(010)-oriented monoclinic SnTaNbO6 surface (Cm, #8), slab thickness = 7.7 Å; HSE06; calculated E_gap: 3.8 eV
RbAuBr4 (P21/c), (001) surface, 8.7 Å film; sX-LDA; calculated E_gap: 2.0 eV
orthorhombic Ag2InSbSe4 (Aem2, #39); r2SCAN; calculated E_gap: 1.4 eV
(100)-oriented tetragonal BaCdBiF surface (P4/nmm, #129), slab thickness = 9.3 Å; HSE06; calculated E_gap: 0.8 eV
monoclinic Ti4Mo3 (Cm, #8); HSE06; calculated E_gap: 0.0 eV
orthorhombic CsTlCu2Cl4 (I222, #23); SG4; calculated E_gap: 2.7 eV
tetragonal Nb4MoGe3 (I4/mcm, #140); HISS; calculated E_gap: 0.0 eV
monoclinic LiAlSiGeO6 (P2, #3); GW (G₀W₀@PBEsol); calculated E_gap: 7.4 eV
(100)-oriented tetragonal NiAg2Cu4 surface (I4mm, #107), slab thickness = 6.9 Å; r2SCAN; calculated E_gap: 0.0 eV
(10-10)-oriented rhombohedral VMoF6 surface (R-3, #148), slab thickness = 7.4 Å; HISS; calculated E_gap: 2.7 eV
(001)-oriented orthorhombic SrNbO3 surface, slab thickness = 5.7 Å; r2SCAN; calculated E_gap: 0.0 eV
trigonal CoS2O6F2 (P-3, #147), 2D sheet, number of layers: 1; rVV10; calculated E_gap: 0.8 eV
(010)-oriented triclinic Sc5SeS5 surface (P-1, #2), slab thickness = 16.4 Å; HSE12s; calculated E_gap: 0.0 eV
(110)-oriented tetragonal Mn3FeNi2 surface (P4/mmm, #123), slab thickness = 8.1 Å; r2SCAN; calculated E_gap: 0.0 eV
Ba3Ag2Sn2, (001)-oriented film, around 8 Å in thickness, indices relative to the ordered structure's axes; HSEsol; calculated E_gap: 0.0 eV
(100)-oriented tetragonal CaMnSb2 surface (P4/nmm, #129), slab thickness = 6.4 Å; r2SCAN (remark: not the ground state); calculated E_gap: 0.0 eV
orthorhombic TiAl3 (Fmmm, #69); HSE06; calculated E_gap: 0.0 eV [expt.: TiAl3 (phase not stated): band gap 0 eV (metallic, no gap)]
CdHgTe2 (I-42d), (110) surface, 6.9 Å film; EV93; calculated E_gap: 1.3 eV
monoclinic Ca5MgTe5S (Cm, #8); HSE06; calculated E_gap: 2.4 eV
tetragonal Y3Ru2In (P4/mmm, #123); optB86b-vdW; calculated E_gap: 0.0 eV
(110)-oriented tetragonal In2GeSTe2 surface (I4mm, #107), slab thickness = 11.8 Å; HISS; calculated E_gap: 0.0 eV
Hf4TiMoSi4 (P4/m); mBEEF; calculated E_gap: 0.0 eV
triclinic ordered BiI0.5Br2.5 (P1, #1); HISS; calculated E_gap: 3.7 eV
Sc4PdZnGa2, (11-20)-oriented film, approx. thickness: 9 Å, orientation: {110} (parent cubic basis), substitution: Al for outermost Ga; HSE12s; calculated E_gap: 0.0 eV
Zn2Si2PSb2As (C2); PBEsol; calculated E_gap: 0.3 eV
InAl3P3As (Cm), (010) surface, 9.9 Å film; LDA; calculated E_gap: 1.0 eV
(0001)-oriented hexagonal HfGe2 surface (P6_222, #180), slab thickness = 21.0 Å; r2SCAN; calculated E_gap: 0.0 eV [expt.: bulk HfGe2 (Cmcm): band gap 0 eV (a metal, no gap)]
La2Cu2O5 (Pbam); TM; calculated E_gap: 0.0 eV
trigonal AlBN2 (P3m1, #156); r2SCAN; calculated E_gap: 4.8 eV
(11-20)-oriented trigonal BaMnP2Se8 surface (P-3, #147), slab thickness = 9.1 Å; HSE06 (remark: doubtful); calculated E_gap: 0.5 eV
(10-10)-oriented trigonal La4Au2Ag3 surface (P-3m1, #164), slab thickness = 8.8 Å; HSE06; calculated E_gap: 0.0 eV
tetragonal GaSb (P4_2/mnm, #136); HSE06; calculated E_gap: 0.7 eV [expt.: GaSb (phase not stated): band gap 0.68 eV (300 K, thermal band gap)]